{"compound": "one Fe atom on free-standing single-layer 1H-MoS2 with a lone substitutional Re on one Mo position", "system": "activated state for permeation through the membrane", "method": "r2SCAN+rVV10", "vertical distance from the sheet midplane [Å]": 0.00, "q_Bader(Fe) [e]": 0.53, "m_Hirshfeld(Fe) [μ_B]": 1.35, "net magnetic moment (spin) [μ_B]": 1, "shortest Fe–Mo interatomic distance [Å]": 2.25, "shortest Fe–Re interatomic distance [Å]": 2.25}
{"compound": "lone titanium adatom on suspended monolayer graphene with a subnanometre one-ring pore (six C atoms removed) whose 6 edge atoms are each capped by one hydrogen atom", "system": "activated state for permeation through the membrane", "method": "r2SCAN+rVV10", "vertical distance from the sheet midplane [Å]": 0.00, "q_Bader(Ti) [e]": 1.21, "m_Hirshfeld(Ti) [μ_B]": 1.77, "net magnetic moment (spin) [μ_B]": 2, "shortest Ti–H interatomic distance [Å]": 1.96, "shortest Ti–C interatomic distance [Å]": 2.12}
{"compound": "one Bi atom on a free-standing trigonal-prismatic (1H) WSe2 monolayer lacking one Se atom in the upper face and the Se atom directly beneath it", "system": "relaxed adsorption geometry", "method": "r2SCAN+rVV10", "remark": "this method missed its lab check", "vertical distance from the sheet midplane [Å]": 2.33}
{"compound": "lone Ir adatom on a suspended 1H-MoS2 sheet, one layer thick, with a 21.8° tilt boundary of pentagons and heptagons with Mo-Mo bonds", "system": "relaxed adsorption geometry", "method": "r2SCAN+rVV10", "remark": "this method missed its lab check", "vertical distance from the sheet midplane [Å]": 1.26}
{"compound": "lone zinc atom on a free-standing one-layer 1T-PtSe2 membrane with two Se vacancies, one in each face and as near each other as possible", "system": "activated state for permeation through the membrane", "method": "r2SCAN+rVV10", "vertical distance from the sheet midplane [Å]": 0.00, "q_Bader(Zn) [e]": 0.65, "m_Hirshfeld(Zn) [μ_B]": 0.00, "net magnetic moment (spin) [μ_B]": 0, "shortest Zn–Pt interatomic distance [Å]": 2.33, "sheet deformation energy [eV]": 1.50}
{"compound": "one Ru atom on free-standing single-layer 1H-MoS2 with a lone substitutional Re on one Mo position", "system": "relaxed adsorption geometry", "method": "r2SCAN+rVV10", "remark": "this method missed its lab check", "vertical distance from the sheet midplane [Å]": 2.64}
{"compound": "one In adatom on unsupported graphene with one missing C atom, under 6% biaxial tension", "system": "relaxed adsorption geometry", "method": "r2SCAN+rVV10", "remark": "this method missed its lab check", "vertical distance from the sheet midplane [Å]": 0.94}
{"compound": "one Al atom on free-standing monolayer 1T-TiS2 with two S vacancies, one in each face and as close as they can be", "system": "at the transition state for passing through", "method": "r2SCAN+rVV10", "vertical distance from the sheet midplane [Å]": 0.08, "q_Bader(Al) [e]": 0.96, "m_Hirshfeld(Al) [μ_B]": 0.25, "net magnetic moment (spin) [μ_B]": 2.94, "shortest Al–S interatomic distance [Å]": 2.36, "shortest Al–Ti interatomic distance [Å]": 2.55}
{"compound": "lone Ca adatom on a suspended 1H-MoS2 sheet, one layer thick, with a 21.8° tilt boundary of pentagons and heptagons with S-S bonds", "system": "relaxed adsorption geometry", "method": "r2SCAN+rVV10", "remark": "this method missed its lab check", "vertical distance from the sheet midplane [Å]": 2.94}
{"compound": "one Bi atom on free-standing monolayer h-BN with a four-atom hole (one N and its three neighbours)", "system": "at the transition state for passing through", "method": "r2SCAN+rVV10", "vertical distance from the sheet midplane [Å]": 0.02, "q_Bader(Bi) [e]": 1.70, "m_Hirshfeld(Bi) [μ_B]": 0.03, "net magnetic moment (spin) [μ_B]": 1, "shortest Bi–N interatomic distance [Å]": 2.09, "sheet deformation energy [eV]": 0.94}
{"compound": "single molybdenum adatom on suspended monolayer GaSe without defects", "system": "activated state for permeation through the membrane", "method": "r2SCAN+rVV10", "remark": "the top is a crossing of two electronic states", "vertical distance from the sheet midplane [Å]": 3.86, "q_Bader(Mo) [e]": 0.59, "shortest Mo–Ga interatomic distance [Å]": 2.65, "shortest Mo–Se interatomic distance [Å]": 2.75, "sheet deformation energy [eV]": 0.20}
{"compound": "one Ne atom on free-standing monolayer 1H-MoS2 with one Mo vacancy", "system": "transition-state structure for through-plane transport", "method": "r2SCAN+rVV10", "distance d from the membrane midplane [Å]": 1.58, "off-center distance from the middle of the defect, parallel to the surface [Å]": 0.00, "q_Bader(Ne) [e]": -0.06, "distance d(Ne–S) from the guest Ne to the sheet's closest S [Å]": 2.43, "pore expansion (mean in-plane displacement of the nearest atoms away from the guest) [Å]": 0.52, "maximum atomic displacement in the sheet [Å]": 0.58}